Calculated properties

* fluorite-type PtIn2, substitutional Ge impurity at the In site, 1 out of 16: DFT (PBEsol) substitution energy E_sub 0.34 eV
* NaNiO2 (P21/c): HISS magnetization M 0.25 μ_B/atom
* YZnAsO (R-3m), (11-20) surface, film 7.8 angstroms in thickness: SOGGA (remark: doubtful: it includes the strain energy of another functional's geometry) specific surface energy 0.89 J/m2
* In3GaScAlP6 (C2): PET-OMAD-S (machine-learned potential) V/N 23.6 Å3/atom
* Zn7Ga3 (P-1), neutral Zn vacancy (site 2 of 4), 30-atom cell, Zn-rich: DFT (PBEsol) (remark: doubtful) E_form 0.15 eV
* RuAl2 (I4/mmm), substitutional Re impurity at the Al site, 1 out of 18: DFT (PBEsol) substitution energy E_sub 2.13 eV
* Ti2Mn2VFeAl2 (P-4m2): r2SCAN meta-GGA (remark: doubtful) V/N 14.2 Å3/atom
* Rh5Sn (Cmmm): r2SCAN meta-GGA a 3.873 angstrom, b 11.65 angstrom, unit-cell edge length c 3.892 angstrom
* Pd7Cu5, (100)-oriented film, approximately 7 Å in thickness, {10-10}-oriented with respect to the parent hexagonal axes: HSE06 hybrid DFT work function 4.81 eV
* Sc2Ni6Si, (100) film, about 8 Å thick (on the ordered crystal's own axes): DFT (PBEsol) work function 4.09 eV
* Sc3Ru2Au (P4/mmm), (110) surface, 9.2 Å film: MGGAC DOS within ~0.2 eV of E_F 0.642 states/eV per atom
* Te3As4 (R-3m), substitutional P impurity at the As site (3-fold site), 1 out of 16: r2SCAN meta-GGA (remark: doubtful) DOS within ~0.4 eV of E_F 0.228 states/eV per atom
* Pd2AgCuIn (R3m): HSE06 hybrid DFT DOS within ~0.4 eV of E_F 0.311 states/eV per atom
* Ti3AlC (Pm-3m), Bi substituting for Al, 1 in 8: HISS DOS within ~0.4 eV of E_F 0.485 states/eV per atom
* Fe6Pt5Ni (Immm): BEEF-vdW DOS within ~0.4 eV of E_F 0.728 states/eV per atom, degree of spin polarisation around E_F -38.70 %, max. atomic spin moment m_s 2.844 Bohr magnetons
* ordered Sn0.375Ge0.0625Si0.5625 (Cm), substitutional B impurity at the Si site (site 8 of 9), 1 out of 27: PET-MAD-S 1.6 (machine-learned potential) substitution energy E_sub 1.24 eV